Simulation summary

| formula | symmetry | method | E_form [eV/atom] | expt. |
|---|---|---|---|---|
| iridium monosilicide | Pnma | RPBE on r²SCAN geometries | -0.7 | formation enthalpy -0.661 eV/atom (298 K) |